Task: estimate the HSE06 hybrid DFT result for cubic TaPtSi in F-43m (remark: doubtful: it includes the strain energy of another functional's geometry).
Answer: formation energy per atom -0.4 eV per atom

Q: What does rev-vdW-DF2 give for trigonal Hf3S4SeTe in P3m1?
A: The formation energy per atom is -1.5 eV per atom.

Q: What does r2SCAN meta-GGA give for Hg2GeSiAs4 in Fmm2?
A: The formation energy per atom is 0.1 eV per atom.

Q: What does DFT (PBEsol) give for Rb2PdF3I in Amm2?
A: The formation energy per atom is -1.9 eV per atom.

Task: estimate the MACE-MPA-0 (machine-learned potential) result for Ta2BSe2 in R-3m (remark: doubtful: it includes the strain energy of another functional's geometry).
Answer: formation energy per atom -0.8 eV per atom

Q: What does DFT (PBEsol) give for orthorhombic Y3Lu3Al2N in Fmm2?
A: The formation energy per atom is -0.6 eV per atom.

Task: estimate the vdW-DF-cx result for orthorhombic NaAu3ZrSe2S2 in Cmm2.
Answer: formation energy per atom -0.6 eV per atom

Task: estimate the r2SCAN meta-GGA result for orthorhombic TaCo3 in Pmmn.
Answer: formation energy per atom -0.1 eV per atom

Task: estimate the PET-OMat-S (machine-learned potential) result for Ba2AgMg4Al3 in P-4m2.
Answer: formation energy per atom -0.1 eV per atom

Q: What does N12 give for tetragonal Fe4CoTl5 in P4/mmm?
A: The formation energy per atom is 0.6 eV per atom.

Q: What does BLYP give for LaIrH6 in R-3m?
A: The formation energy per atom is -0.5 eV per atom.

Q: What does PET-OMAD-S (machine-learned potential) give for monoclinic Sb4SSe5 in C2/m?
A: The formation energy per atom is -0.2 eV per atom.

Q: What does DFT (PBEsol) give for Cr2AlC in R3m?
A: The formation energy per atom is -0.2 eV per atom.

Task: estimate the DFT (PBEsol) result for Ta4V5 in P-3m1.
Answer: formation energy per atom 0.0 eV per atom

Task: estimate the DFT-LDA result for tetragonal Ta2Pt in I4/mmm (remark: doubtful: it includes the strain energy of another functional's geometry).
Answer: formation energy per atom -0.4 eV per atom

Q: What does optB88-vdW give for triclinic AuScBrI3 in P1 (remark: doubtful: it includes the strain energy of another functional's geometry)?
A: The formation energy per atom is -1.3 eV per atom.

Q: What does optB88-vdW give for rhombohedral TiInF6 in R-3m (remark: doubtful: it includes the strain energy of another functional's geometry)?
A: The formation energy per atom is -3.0 eV per atom.

Task: estimate the r2SCAN meta-GGA result for trigonal K2PdNiH6 in P-3m1.
Answer: formation energy per atom -0.3 eV per atom

Task: estimate the DFT (PBEsol) result for hexagonal LaCuP in P63/mmc.
Answer: formation energy per atom -1.0 eV per atom

Q: What does DFT (PBEsol) give for tetragonal YAlTa2O8 in I-4?
A: The formation energy per atom is -3.1 eV per atom.

Task: estimate the r2SCAN meta-GGA result for rock-salt ZrN in Fm-3m.
Answer: formation energy per atom -2.0 eV per atom
Measurements on ZrN (Fm-3m) find a formation enthalpy of -87 kcal/mol (298 K).

Q: What does r2SCAN meta-GGA give for trigonal In6N3PAs2 in P3m1?
A: The formation energy per atom is 0.0 eV per atom.

Task: estimate the DFT (PBEsol) result for TiNiGe in P-6m2.
Answer: formation energy per atom -0.7 eV per atom

Q: What does rMS-RPBEl give for rhombohedral W8SiC3 in R-3m?
A: The formation energy per atom is 0.4 eV per atom.

Task: estimate the PET-OMat-S (machine-learned potential) result for hexagonal ScNiGa in P-62m.
Answer: formation energy per atom -0.7 eV per atom

Q: What does N12 give for Cd2Hg3S2Se3 in Cm?
A: The formation energy per atom is -0.3 eV per atom.

Q: What does WC give for trigonal SrPb2Te3 in P-3m1?
A: The formation energy per atom is -0.8 eV per atom.

Task: estimate the SevenNet-l3i5 (machine-learned potential) result for orthorhombic La2Lu2SiGeO in Cmcm.
Answer: formation energy per atom -1.5 eV per atom

Q: What does r2SCAN meta-GGA give for Ag6InGe in Fmmm?
A: The formation energy per atom is 0.1 eV per atom.

Q: What does SOGGA11 give for Pt5NiAs in P4/mmm?
A: The formation energy per atom is -0.1 eV per atom.

Task: estimate the SCAN result for orthorhombic In2GaAlSb4 in Amm2 (remark: doubtful: it includes the strain energy of another functional's geometry).
Answer: formation energy per atom -0.2 eV per atom

Task: estimate the PET-OMat-S (machine-learned potential) result for trigonal Ti5Mo4 in P-3m1.
Answer: formation energy per atom -0.1 eV per atom